Calculated properties

Task: estimate the rev-vdW-DF2 result for LaNiAs2 (P4/nmm).
Answer: DOS near E_F (about ±0.2 eV) 0.739 states/eV per atom

Q: What does HSE06 give for CoAg2Cu2 (I4/mmm, tetragonal) (+2% biaxial strain in (001), no Poisson relaxation)?
A: The DOS near E_F (about ±0.2 eV) is 0.238 states/eV per atom, the DOS spin polarization near E_F is -6.24 % and the maximum site-projected spin moment is 1.902 Bohr magnetons.

Q: What does r2SCAN give for LuNi2 Laves phase?
A: The DOS near E_F (about ±0.2 eV) is 0.596 states/eV per atom.

Task: estimate the r²SCAN+rVV10 result for Mg4ZrAg5 (P4/mmm, tetragonal).
Answer: DOS near E_F (about ±0.2 eV) 0.460 states/eV per atom

Q: What does r2SCAN give for Gd2Co2B3C (P1, triclinic) (under 1.5 GPa)?
A: The DOS near E_F (about ±0.2 eV) is 0.424 states/eV per atom, the DOS spin polarization near E_F is 18.07 % and the maximum site-projected spin moment is 7.026 Bohr magnetons.

Task: estimate the TPSS result for Ta2Se3 (P2_1/m, monoclinic).
Answer: DOS near E_F (about ±0.2 eV) 0.428 states/eV per atom

Q: What does WC give for Hg2Li2SrP2 (R-3m, rhombohedral)?
A: The DOS near E_F (about ±0.2 eV) is 0.562 states/eV per atom.

Q: What does r2SCAN give for W2Co3Ni3 (R32, rhombohedral) (biaxial ε_∥ = +2.25%, (0001) plane)?
A: The DOS near E_F (about ±0.2 eV) is 0.718 states/eV per atom, the strain energy is 15.67 meV/atom and the average of the two in-plane principal stresses (tension taken as positive) is 9.416 GPa.

Task: estimate the vdW-DF-cx result for Hf4Ni3Zn (P4/mmm, tetragonal).
Answer: DOS near E_F (about ±0.2 eV) 0.761 states/eV per atom

Task: estimate the PBEsol result for Ta2Au3 (I4/mmm) (-1% uniaxial strain along [100]).
Answer: DOS near E_F (about ±0.2 eV) 0.582 states/eV per atom, strain energy 1.063 meV/atom and σ (uniaxial, tension positive) -1.843 GPa

Q: What does r2SCAN give for LaY3Ag2 (P4/mmm, tetragonal) (+3.6% uniaxial deformation along [110])?
A: The DOS near E_F (about ±0.2 eV) is 1.048 states/eV per atom, the strain energy is 6.519 meV/atom and the σ (uniaxial, tension positive) is 2.050 GPa.

Q: What does TM give for Ta2VSiC4 (P3m1, trigonal)?
A: The DOS near E_F (about ±0.2 eV) is 0.330 states/eV per atom.

Task: estimate the LDA result for TiVIr6 (P-6m2, hexagonal).
Answer: DOS near E_F (about ±0.2 eV) 0.596 states/eV per atom

Q: What does r2SCAN give for Ti4MnAu3 (P4/mmm, tetragonal) (in the Ti4MnCu3 lattice)?
A: The DOS near E_F (about ±0.2 eV) is 0.799 states/eV per atom, the DOS spin polarization near E_F is 16.59 % and the maximum site-projected spin moment is 0.901 Bohr magnetons.

Q: What does HSE12s give for MoIr7 (P-6m2, hexagonal) (in the MoCo7 lattice) (remark: doubtful: a control may not isolate what it is meant to, or may not be quite as described)?
A: The DOS near E_F (about ±0.2 eV) is 0.668 states/eV per atom.

Q: What does r2SCAN give for NbV2Si (Ama2, orthorhombic)?
A: The DOS near E_F (about ±0.2 eV) is 1.207 states/eV per atom.

Q: What does HSE06+D3(BJ) give for CdAsI (P2_1/m, monoclinic) (biaxial ε_∥ = -1.5%, (001) plane)?
A: The DOS near E_F (about ±0.2 eV) is 0.120 states/eV per atom.

Q: What does TM give for CaF2-type iron disilicide?
A: The DOS near E_F (about ±0.2 eV) is 0.871 states/eV per atom, the mean magnitude of the group velocity on the Fermi surface is 4.110 10⁵ m/s and the energy difference ΔE with respect to the Cmce phase is 235.1 meV/atom.

Q: What does optB88-vdW give for CaMn2C2 (Fddd, orthorhombic) (AFM, alternating (010) planes)?
A: The DOS near E_F (about ±0.2 eV) is 1.106 states/eV per atom and the maximum site-projected spin moment is 0.000 Bohr magnetons.

Q: What does r2SCAN give for Ta4CoRh (F-43m) (remark: not the ground state; doubtful)?
A: The DOS near E_F (about ±0.2 eV) is 0.530 states/eV per atom, the shear modulus (VRH average) is 71.22 GPa, the Young's modulus (Voigt–Reuss–Hill average) is 188.7 GPa, the elastic modulus C11 is 237.0 GPa, the elastic modulus C12 is 150.4 GPa and the elastic modulus C44 is 99.43 GPa.

Q: What does MN15-L give for MgRhZn2O6 (R3) (at 5 GPa)?
A: The DOS near E_F (about ±0.2 eV) is 0.681 states/eV per atom.

Q: What does MS2 give for Sb2RuFeO6 (P4/mmm, tetragonal) (remark: doubtful: the run may have ended in a false, metastable or unconverged electronic or spin state)?
A: The DOS near E_F (about ±0.2 eV) is 0.550 states/eV per atom, the DOS spin polarization near E_F is -81.91 % and the maximum site-projected spin moment is 1.121 Bohr magnetons.

Task: estimate the LDA result for Rh3Co2 (Cmmm, orthorhombic).
Answer: DOS near E_F (about ±0.2 eV) 1.432 states/eV per atom, DOS spin polarization near E_F 7.57 % and maximum site-projected spin moment 1.600 Bohr magnetons

Task: estimate the PBEsol result for CoCu (Pm-3m, cubic).
Answer: DOS near E_F (about ±0.2 eV) 0.855 states/eV per atom, mean magnitude of the group velocity on the Fermi surface 3.151 10⁵ m/s, DOS spin polarization near E_F -72.14 %, maximum site-projected spin moment 1.407 Bohr magnetons and energy difference ΔE with respect to the Amm2 phase 157.1 meV/atom